1. ordered MgTe0.25S0.75 in P-43m: PET-MAD-S 1.6 (machine-learned potential) polycrystalline transverse sound velocity 2.726 km s⁻¹, Debye temperature (elastic) 310.6 K